compound & space group & method & enthalpy of formation [eV atom⁻¹] \\
\hline
La3Ge5 & R32 & r2SCAN & -0.85 \\
RuZn2La3Sr3O12 & Cm & r2SCAN & -2.73 \\
Al7Na9O14 & P-3m1 & r2SCAN & -2.56 \\
Al2MgSi10O24 & P1 & r2SCAN & -2.98 \\
Sc5SiN5 & P4/mmm & r2SCAN & -1.87 \\
Ti6BiS13Cl & R-3 & HSE06+D3 & -1.25 \\
Y2CI2 & P-3c1 & rev-vdW-DF2 & -1.07 \\
Au3LuO6 & C2/m & r2SCAN & -1.11 \\
Ti5Ge4 & P63/mcm & r2SCAN & -0.72 \\
Ga2Mg21Ca11Na2O36 & P-3m1 & PBE0 & -2.69 \\
Ir2SrP2 & Pnma & r²SCAN+rVV10 & -0.79 \\
Pt2FeW & P4/mmm & r2SCAN & -0.12 \\
SrB6O10 & P21 & r2SCAN & -2.73 \\
V3Ni2CuSr2O12 & C2/c & r²SCAN+U & -2.30 \\
TaAlCaO5 & P21/c & r2SCAN & -3.33 \\
AlZn2Nb & P4/mmm & r2SCAN & -0.33 \\